Computed values

## aminated monoclinic HfO2(001) with 3.8 × 10¹⁴ cm⁻² bridging NH2 and 3.8 × 10¹⁴ cm⁻² bridging OH, surface N atom (bonded to 3 H and Hf; donating an H bond to O; 0.9 Å above the adsorbate-free surface's top heavy atom) beside reacted HCOOH (split into CHO2 (on Hf) and H (on N)), surface coverage 0.95 nm⁻²
HSE06 ΔSCF on r2SCAN+rVV10 geometries results
remark: its lab check passed, but had no case like this; the surface is metastable, as it has a lower form; other products may be lower
N 1s core-level binding energy (CLBE, from the surface's pre-adsorption vacuum level, aligned to one measured peak): 405.26 eV

## adsorbate-free Ge(100) with buckled Ge-Ge dimers in a p(2×2) arrangement, N atom (bonded to 3 Si, and to Ge of the surface) of intact adsorbed trisilylamine, surface coverage 0.78 nm⁻²
PBEsol ΔSCF on r2SCAN+rVV10 geometries results
remark: its lab check passed, but had no case like this; at best metastable, as a reacted form is lower
N 1s core-level binding energy (CLBE, from the surface's pre-adsorption vacuum level, aligned to one measured peak): 403.57 eV

## bare (10-10) β-Si3N4, surface N atom (bonded to 2 Si, and to Zr of the adsorbate; level with the adsorbate-free surface's top heavy atom; one of 2 alike) beside reacted ZrCl4 (split into Cl2Zr (on N and Si) and 2 × Cl (on Si)), surface coverage 0.76 nm⁻²
PBEsol ΔSCF on r2SCAN+rVV10 geometries results
remark: its lab check passed, but had no case like this; other products may be lower
N 1s core-level binding energy (CLBE, from the surface's pre-adsorption vacuum level, aligned to one measured peak): 403.29 eV
N 1s core-level shift with respect to the substrate line: -0.37 eV

## amorphous SiO2 surface with OH at an areal density of 4.1 nm⁻², N atom (in C2H6NSb; bonded to 2 C and Sb) of the adsorbed product of the step O-H* + O-Sb(NMe2)2* → (O)2Sb(NMe2)* + HNMe2 (earlier: Sb(NMe2)3 binds at O-H and loses NMe2 as HNMe2), surface coverage 0.69 nm⁻²
PBEsol ΔSCF on r2SCAN+rVV10 geometries results
remark: its lab check passed, but had no case like this; one small patch, and a learned potential made the glass; the surface is metastable, as it has a lower form; the product may have lower forms; less sure, as electrons probably drifted into a level that the hole pulls down
N 1s core-level binding energy (CLBE, from the surface's pre-adsorption vacuum level, aligned to one measured peak): 404.04 eV

## hydroxylated hexagonal La2O3(0001), with 10.0 OH per nm², N atom (in C6H6N; bonded to H and C, and to 2 La of the surface) of the adsorbed product of the step OH* + aniline → NHPh* + H2O, coverage 0.83 per nm²
HSE06 ΔSCF on r2SCAN+rVV10 geometries results
remark: its lab check passed, but had no case like this; one of several forms of this termination; the surface is metastable, as it has a lower form; the product may have lower forms; a little less sure, as it converged slowly
N 1s core-level binding energy (CLBE, from the surface's pre-adsorption vacuum level, aligned to one measured peak): 400.78 eV

## clean (100) surface of TiN, surface N atom (bonded to 5 Ti, and to Si of the adsorbate; 0.1 Å above the adsorbate-free surface's top heavy atom) beside intact adsorbed SiF2, surface coverage 0.86 nm⁻²
r2SCAN ΔSCF on r2SCAN+rVV10 geometries results
remark: its lab check passed, but had no case like this
N 1s core-level binding energy (CLBE, Fermi-level reference, aligned to one measured peak): 397.29 eV
N 1s core-level shift with respect to the substrate line: 0.07 eV
initial-state part of BE(N 1s) − BE(substrate N 1s): -0.15 eV
core-hole screening contribution to the N 1s BE shift relative to the substrate signal: 0.22 eV

## hydroxylated monoclinic ZrO2(-111), with 4.5 bridging OH per nm², N atom (in C12H29N3Ta; bonded to C and Ta, and to Zr of the surface) of the adsorbed product of the step O-H* + Ta(NtBu)(NEt2)3 → O-Ta(NtBu)(NEt2)2* + HNEt2, coverage 0.75 per nm²
HSE06 ΔSCF on r2SCAN+rVV10 geometries results
remark: its lab check passed, but had no case like this; the product may have lower forms
N 1s core-level binding energy (CLBE, from the surface's pre-adsorption vacuum level, aligned to one measured peak): 401.01 eV

## clean (10-10) surface of AlN, surface N atom (bonded to 3 Al, and to C of the adsorbate; level with the adsorbate-free surface's top heavy atom) beside intact adsorbed Ru(EtCp)2, surface coverage 0.59 nm⁻²
HSE06 ΔSCF on r2SCAN+rVV10 geometries results
remark: its lab check passed, but had no case like this; partly dissociated, with a bond stretched by over 18%
N 1s core-level binding energy (CLBE, from the surface's pre-adsorption vacuum level, aligned to one measured peak): 401.91 eV
N 1s core-level shift with respect to the substrate line: 0.79 eV

## Ir(111), with a quarter layer of O in fcc hollows (2×2), N atom (bonded to 2 C and Si, and to Ir of the surface) of intact adsorbed SiH3(NMe2), coverage 0.98 per nm²
RPBE ΔSCF on r2SCAN+rVV10 geometries results
remark: its lab check passed, but had no case like this; at best metastable, as a reacted form is lower
N 1s core-level binding energy (CLBE, Fermi-level reference, aligned to one measured peak): 399.17 eV

## clean (10-10) surface of GaN, N atom (in C4H13N2Si; bonded to 2 C and Si, and to Ga of the surface) of reacted SiH(NMe2)3 (split into C4H13N2Si (on Ga and N) and C2H6N (on Ga)), surface coverage 1.01 nm⁻²
PBEsol ΔSCF on r2SCAN+rVV10 geometries results
remark: its lab check passed, but had no case like this; other products may be lower
N 1s core-level binding energy (CLBE, from the surface's pre-adsorption vacuum level, aligned to one measured peak): 404.70 eV
N 1s core-level shift with respect to the substrate line: 2.62 eV